r2SCAN meta-GGA predicts that Ba7Ir(BO3)6 (R-3) (remark: without LO-TO splitting) has an ω_max(Γ) of 1327 1/cm.

HSE06 hybrid DFT predicts that the Ti 2p3/2 core level of Ti3SnO8 (Immm) has a core-level binding energy referenced to the VBM of 455.87 eV.

r²SCAN+U predicts that Mn2Pd3O8 (C2/m) (300 K) has a κph of 17 W/m·K, a κ_lat without phonon-isotope scattering of 17 W/m·K, a lattice thermal conductivity at a grain size of 100 nm of 8.7 W/m·K, a phonon thermal diffusivity Dph of 6.3 mm²/s, a ρc_v of 2.67 MJ/(m³ K) and a heat-capacity-weighted anharmonic linewidth-to-frequency ratio in percent of 1.1.

r2SCAN meta-GGA gives lautite (CuAsS) (300 K) a percentage ratio of third-order to harmonic forces under classical thermal sampling of 21, a four-phonon share of heat-carrying phonon scattering in per cent of 11 and a coherence contribution to lattice thermal conductivity in percent of 1.